Computed values

- gas-phase reaction MoH2Cp2 + cyclo[CH2SiH2CH2SiH2] → MoH(CH2SiH2CH2SiH3)Cp2, second reactant: a molecular model of a carbosilane ring of two Si; surface modeled: a low-k organosilicate: transition-state theory with Eckart tunneling on ωB97M-V//ωB97X-D3(BJ) (remark: not checked against measurements) log10 k at 100 °C (high-pressure limit, k in cm³ molecule⁻¹ s⁻¹) -49.4, log10 k at 200 °C (high-pressure limit, k in cm³ molecule⁻¹ s⁻¹) -42.0, log10 k at 300 °C (high-pressure limit, k in cm³ molecule⁻¹ s⁻¹) -37.2, log10 k at 400 °C (high-pressure limit, k in cm³ molecule⁻¹ s⁻¹) -33.7
- gas-phase ligand exchange via proton transfer TaI$_5$ + (CH$_3$)$_3$CNH$_2$ → Ta((CH$_3$)$_3$CNH)I4 + HI: transition-state theory with Eckart tunneling on r²SCAN-D4//ωB97X-D3(BJ) (remark: the same calculation in ωB97M-V missed its lab check on rates) log10 k at 100 °C (high-pressure limit, k in cm³ molecule⁻¹ s⁻¹) -21.3, log10 k at 200 °C (high-pressure limit, k in cm³ molecule⁻¹ s⁻¹) -20.1, log10 k at 300 °C (high-pressure limit, k in cm³ molecule⁻¹ s⁻¹) -19.3, log10 k at 400 °C (high-pressure limit, k in cm³ molecule⁻¹ s⁻¹) -18.8
- gas-phase ligand exchange Ir(acac)(cod) + SiH(CH3)3 → IrH(cod) + Si(CH3)3(OC(CH3)(CHC(CH3)(O))), acac: acetylacetonate, cod: 1,5-cyclooctadiene: transition-state theory with Eckart tunneling on ωB97M-V//ωB97X-D3(BJ) (remark: not checked against measurements; one step's saddle wasn't found in DFT) log10 k at 100 °C (high-pressure limit, k in cm³ molecule⁻¹ s⁻¹) -28.9, log10 k at 200 °C (high-pressure limit, k in cm³ molecule⁻¹ s⁻¹) -26.2, log10 k at 300 °C (high-pressure limit, k in cm³ molecule⁻¹ s⁻¹) -24.4, log10 k at 400 °C (high-pressure limit, k in cm³ molecule⁻¹ s⁻¹) -23.1
- homogeneous gas reaction Ta(CH$_3$O)$_5$ + NH$_2$ → Ta(CH$_3$O)$_4$(HCHO) + NH$_3$ (abstraction route): transition-state theory with Eckart tunneling on ωB97M-V//ωB97X-D3(BJ) (remark: not checked against measurements; overstated, as the saddle lies below the reactants) log10 k at 100 °C (high-pressure limit, k in cm³ molecule⁻¹ s⁻¹) -11.0, log10 k at 200 °C (high-pressure limit, k in cm³ molecule⁻¹ s⁻¹) -11.7, log10 k at 300 °C (high-pressure limit, k in cm³ molecule⁻¹ s⁻¹) -12.0, log10 k at 400 °C (high-pressure limit, k in cm³ molecule⁻¹ s⁻¹) -12.2